formula & symmetry & system & theory & remark & result \\
\hline
HfO2 & Pca21 & Si on Hf's site next to Ta on Hf's site, charge -2, spin 1/2, about C1 symmetry, nucleus: Si with 3 O at 1.75 to 1.83 Å, part of the defect, 3.6 Å from the atom with the most spin & PBEsol on HSE06 geometries & the electron may be partly the host's own & net spin on the atom (in its Voronoi cell) 0.003 electrons \\
antiferrodistortive SrTiO$_{3}$ & - & Os substitutional on Ti (Os$_\text{Ti}$), charge +2, spin 1, about C1 symmetry, nucleus: Os with 6 O at 1.87 to 1.96 Å, part of the defect and with the most spin & hybrid DFT (HSE06) & some of the distortion may be the host's own & net spin on the atom (in its Voronoi cell) 1.245 electrons; net s spin on the atom (in its PAW sphere) 0.064 electrons; net p spin on the atom (in its PAW sphere) 0.010 electrons; net d spin on the atom (in its PAW sphere) 1.277 electrons; net f spin on the atom (in its PAW sphere) -0.018 electrons \\